DFT results

- SmAgPb (P63mc): HISS net spin moment 1.7 μ_B/atom
- tetragonal YMn2Ga4(101) slab (I4/mmm), 8.0 Å thin film: PBEsol net spin moment 0.7 μ_B/atom
- Ba3IrO6 (C2/m), (010) surface, 6.0 Å film: HISS (remark: not the ground state) net spin moment 0.3 μ_B/atom
- CoPt2Ni3 (P3m1), (11-20) surface, 7.9 Å film: PBEsol net spin moment 0.8 μ_B/atom
- UPAs (P4/nmm), (100) surface, 5.7 Å film: PBEsol net spin moment 0.4 μ_B/atom
- monoclinic MnTa2S6 (C2/m), atomically thin sheet, thickness of 2 layers: HSE06+D3(BJ) net spin moment 0.1 μ_B/atom
- rhombohedral MgMnIn4S8 (R3m): PBEsol (remark: doubtful) net spin moment 0.4 μ_B/atom
- double perovskite Sr2IrCuO6: HSE06 (remark: not the ground state) net spin moment 0.4 μ_B/atom
- HfTaCrN3 (C2/m): HISS net spin moment 0.5 μ_B/atom
- FeCo4, (0001) thin film, film thickness ~8 Å, {111}-oriented with respect to the parent cubic axes, Mn in place of the outermost Co: LDA (VWN) net spin moment 2.2 μ_B/atom
- FeCo2Ni (R3m), (11-20) surface, 4.9 Å film: r2SCAN net spin moment 1.9 μ_B/atom
- Fe2Ir2Rh2Pt3 (Cm): HSE06 (remark: not the ground state) net spin moment 1.1 μ_B/atom